Calculated properties

Within ωB97M-V/C-PCM//B3LYP-D4, hydrolysis of the In–N bond in the InN cluster model In(OH)2(H2O)-NHIn(OH)2(H2O) by H2O in aqueous solution (3 further explicit waters, in pure water, hydrolysis) (remark: this method missed its lab check; the change with temperature is unreliable; the metal has fewer neighbors than in many solids, so may react far more easily than its film; the metal may hold too few waters; ωB97M-V's barriers on metals are below measured ones; forms with a further bridge, which can be much lower, were left out) is found to have a common logarithm of the transition-state theory (TST) rate per bond per second in pure water at 80 °C of 3.3 and a common logarithm of the transition-state theory (TST) rate per bond per second in pure water at 160 °C of 5.1.
Within B2GP-PLYP-D3(BJ)//ωB97X-D3(BJ), the gas-phase dissociative ionization e⁻ + AlH(NMe3) → AlH + NMe3⁺ + 2 e⁻ (remark: not checked against measurements) is found to have a reaction threshold energy from thermochemistry at 0 K of 8.43 eV.
one added water molecule (whole or as two hydroxyls) in amorphous In-Zn oxide (In:Zn = 1:2) (at a site beside a void where it rests at charge 0 as two hydroxyls, with O bonded to Zn at 1.99 Å, In at 2.18 Å, In at 2.36 Å, and O bonded to In at 2.20 Å, In at 2.21 Å, Zn at 2.46 Å) was studied in HSE06 (relaxed in HSE06) (remark: a learned potential made the glass; not checked against measurements, and a related check on crystals missed; one site in one model), where its relative energy of the two-OH form (intact molecule taken as zero) equals -0.87 eV.
Within DFT (r2SCAN), Mg at the Σ5 symmetric tilt GB in bcc Mo with boundary plane (210) and tilt axis [001] (substituting for Mo, 1.13 solute atoms per nm²) is found to have a shortest Mg-Mo contact of 2.87 Å, a Q_Bader of solute Mg of 1.57 e and an extra boundary-normal displacement of the grains compared with the clean boundary (positive = expansion) of 0.02 Å.
the aqueous cleavage of the Si-O bond of SiH2(SiH3)-OH (a cluster model of silicon) by HF with H3O⁺ (3 further explicit waters, etchant at 1 mol/L, its parts already together, associative path) was studied in r2SCAN-D4/SMD//B3LYP-D4 (remark: this method missed its lab check), where its Gibbs free energy of activation ΔG‡ at 25 °C for the greatest climb from the reactants or any previously reached minimum equals 44.5 kJ/mol and its log10 k (Eyring, per bond, k in s⁻¹, 25 °C, 1 M preassociated etchant) equals 5.0.
the gas-phase reaction Ti(NEtMe)4 + H2 → TiH(NEtMe)3 + HNEtMe was studied in PBE0-D3(BJ), where its magnitude of the imaginary frequency at the transition state equals 1147 cm-1, its breaking H-H bond length in the transition state equals 1.050 Å, its r‡(Ti···N), breaking equals 2.106 Å, its N-H distance of the forming bond at the TS equals 1.286 Å and its Ti-H distance of the forming bond at the TS equals 2.062 Å.
Within RPBE-D3//r2SCAN+rVV10, Me2NNH2 adsorbed on α-cristobalite SiO2(101) with 4.9 single silanols per nm² (coverage 0.61 per nm², intact) (remark: the same calculation in r2SCAN+rVV10 missed its lab check) is found to have an adsorbate binding energy Eb (more negative = stronger binding) of -0.92 eV.
Within LAK on r2SCAN geometries, an H atom (neighbours Ga at 1.62 Å (which has 3 O), In at 2.14 Å (4 O); nearest O at 2.78 and 2.81 Å) at an O vacancy holding one H (charge 0; as H on metal; the missing O was bonded to 2 In and 1 Ga; nearest metals Ga at 1.7 Å, In at 2.3 Å, In at 3.3 Å, Ga at 3.5 Å and Zn at 3.7 Å) in amorphous InGaZnO4 cooled from the melt at 270 K/ps (remark: not checked against measurements; a learned potential made the glass; this form is never the stable one in HSE06) is found to have a ¹H Fermi contact hyperfine coupling of 16.9 MHz, a principal hyperfine parameter Aii of ¹H (smallest in magnitude) of 14.5 MHz, a middle eigenvalue of the ¹H hyperfine matrix (ordered by magnitude) of 14.7 MHz and a largest-magnitude eigenvalue of the ¹H hyperfine matrix of 21.5 MHz.
The Te_O defect in monoclinic zirconium dioxide (space group P21/c) (on the O site with 4 Zr neighbours at a mean 2.21 Å, net spin 1 μB at charge +5 and 0 μB at charge +4, in a metastable form at charge +5) was studied in DD-r2SCAN (remark: it has rearranged away from the named sites; one charge is never the lowest (negative U); an unsure charge correction; such values missed their lab check), where its vertical emission energy for radiative electron capture at charge state +5 equals 3.68 eV and its vertical optical transition energy for electron ionization at q = +4 equals 5.73 eV.
Within transition-state theory on HSE06-D3(BJ)//r2SCAN+rVV10, the etch step (*Si)(*SiH)2SiH + CF3(g) → (*Si)(*SiH)2Si• + CHF3(g) (CF3• taking H) on Si(110), with one H on each top Si atom (1.25 nm² cell) (remark: this method missed its lab check on barriers; semilocal DFT tends to lower or remove radicals' barriers) is found to have a log₁₀ of the barrier-crossing rate (s⁻¹ per free site) from the gas phase at 25 °C and 1 Torr of 3.5, a log₁₀ of the barrier-crossing rate (s⁻¹ per free site) from the gas phase at 250 °C and 1 Torr of 3.1 and a log₁₀ of the barrier-crossing rate (s⁻¹ per free site) from the gas phase at 600 °C and 1 Torr of 3.1.
gaseous MoCp2Me⁺ (triplet, cation of: bis(cyclopentadienyl)(methyl)molybdenum) was studied in ωB97M-V//ωB97X-D3(BJ) (remark: a ground state's spin is unsure), where its singlet–triplet splitting ΔEST (singlet minus triplet, no ZPE) equals 0.10 eV.
Within RPBE//rev-vdW-DF2, the reaction NH3* + O* → NH2* + OH* on Ni/Si-terminated NiSi(111) is found to have a transition-state energy relative to the separately adsorbed reactants of 0.63 eV.
the surface dissociation step N(CH3)2* + * → CH3NCH2* + H* on Hf/N-terminated HfN(100) was studied in RPBE//rev-vdW-DF2 (remark: not checked against measurements; the program warned about an electronic state), where its reaction energy with each species adsorbed separately equals 0.11 eV.
Within hybrid DFT (HSE06), the V_C defect in carbon (space group Fd-3m) (net spin 0 μB at charge +2 and 1 μB at charge +1) (remark: such barriers missed their lab check, and real ones can be far lower) is found to have a classical h⁺ capture barrier (CCD curve crossing, q_initial = +1) of 0.04 eV and a Marcus hole-capture barrier, q = +1 of 0.04 eV.
gaseous Al(O2CH)2 (name: bis(formato)aluminium) was studied in ωB97X-D3(BJ), where its length of the shortest bond between central Al and ligand O equals 1.908 Å, its longest centre–ligand distance r_max(Al–O) equals 2.008 Å, its minimum O-Al-O angle equals 67 deg and its maximum O-Al-O angle equals 151 deg.
perovskite SrTiO3 with 1 La for Sr and 1 Sc for Ti in 8 formula units (one quasi-random cell, stress-free, space group R3, pseudocubic axes a ≤ b ≤ c, single domain at 0 K and fixed strain) was studied in DFT (PBEsol) (remark: the same calculation in r2SCAN+rVV10 missed its lab check; seems to include a switch that may be irreversible; the cell is polar, so this may be a frozen ferroelectric's response; omits the quantum motion that keeps real SrTiO3 non-polar), where its secant permittivity along c between ±1 MV/cm equals 228, its ΔPc at 1 MV/cm (E ∥ c, stiffer sense) equals 6.63 μC/cm2, its capacitive energy density on charging to 1 MV/cm along +c or −c, whichever is dielectrically stiffer equals 3.02 J/cm³, its polarization change ΔP from 0 to 1 MV/cm along the softer of the ±c directions equals 33.54 μC/cm2 and its electrostatic energy density stored under a field of 1 MV/cm applied in the softer sense of the c axis equals 13.82 J/cm³.
the pre-reaction complex in the gas-phase reaction of MoCl5 with cyclo[OSiH2OSiH2OSiH2OSiH2] to give Mo(OSiH2OSiH2OSiH2OSiH2Cl)Cl4 (doublet; second reactant: a molecular model of a siloxane ring of four Si; surface modeled: silica) was studied in ωB97X-D3(BJ), where its S_rel (298 K, 1 bar, separated reactants as zero) equals -198.2 J/(mol K), its Hirshfeld charge of the first reactant fragment equals 0.00 e and its excess of spin-up over spin-down electrons on the first reactant's atoms equals 0.98.
Within harmonic transition-state theory on r2SCAN+rVV10//rev-vdW-DF2, the reaction Ru(Cp)* → Ru* + (Cp)* on Ru(10-15) (remark: the same calculation in rev-vdW-DF2 missed its lab check on barriers) is found to have a log10 of the forward rate constant in s⁻¹ at 200 °C of 1.7, a log10 of the forward rate constant in s⁻¹ at 300 °C of 3.7, a log10 of the forward rate constant in s⁻¹ at 400 °C of 5.1 and a log10(k_rev/s⁻¹) at 300 °C, per site at unit coverages of 6.3.
Within HSE06 + transition-state theory with a kT/h prefactor, a regular O atom near the interface of amorphous SiO2 on amorphous InGaZnO4 (1.5 Å into the amorphous SiO2 from interface 2, total charge +1, reaction: among the atoms of O-H, a step that breaks Ga-O, Zn-O, Zn-O and O-H and forms Ga-O and O-H) (remark: one path at one site in one model; a more direct path may be much lower; an end point may not be fully relaxed; more than one step, with one saddle converged; not checked against measurements) is found to have a log10 of the backward rate constant in s⁻¹, including ZPE correction, at 125 °C of -0.1 and a log10 of the backward rate constant in s⁻¹, including ZPE correction, at 400 °C of 5.4.
Within r2SCAN-D4//ωB97X-D3(BJ), the reactant complex for MoCl5 + B(OH)(OSiH3)2 → Mo(OB(OSiH3)2)Cl4 + HCl in the gas phase (doublet; second reactant: a molecular model of boron's hydroxyl; surface modeled: silica) (remark: not checked against measurements) is found to have an enthalpy at 298 K with respect to the infinitely separated reactants of -44.1 kJ/mol.
Within scalar-relativistic PBE0, an isolated system of one neutral chlorine atom and one neutral osmium atom (lowest electronic state found, relative to the separate atoms) (remark: not checked against measurements; lacks spin-orbit coupling, which matters here) is found to have an interaction energy ΔE_int at 1.6 Å of 4.125 eV, an interaction energy ΔE_int at 1.8 Å of -1.406 eV and an interaction energy ΔE_int at 2 Å of -3.205 eV.
the reaction Mo(HN(CH3)2)(N(CH3)2)2(NH)* → Mo(N(CH3)2)2(NH)* + HN(CH3)2* on Mo/N-terminated β-Mo2N(001) was studied in r2SCAN+rVV10//rev-vdW-DF2 (remark: this method puts whole depositions too far uphill), where its reaction energy with each species adsorbed separately equals -0.30 eV.
Within rev-vdW-DF2, atomic H adsorbed on Ir(111), with a quarter layer of O in fcc hollows (2×2) (coverage 0.98 per nm²) (remark: not checked against measurements) is found to have an adsorbate binding energy Eb (more negative = stronger binding) of -2.92 eV and an E(adsorbate/surface) − E(surface) − ½E(H2) of -0.49 eV.
Within HSE06 on r2SCAN geometries, an In atom (bonded to 6 O; 2.77 Å from the defect) (the lower in coupling of 2 such) at interstitial H (charge -1; as a hydroxyl; nearest metals Zn at 2.4 Å, Zn at 2.6 Å, Ga at 2.7 Å, In at 2.8 Å and In at 2.8 Å) in amorphous In-Ga-Zn oxide (In:Ga:Zn = 4:2:3) (remark: such values missed their lab check, which had only other elements; a learned potential made the glass; metals trap two of the electrons, and in HSE06 such forms are almost never as stable as charge +1) is found to have an indium-115 quadrupolar coupling C_Q of -184 MHz.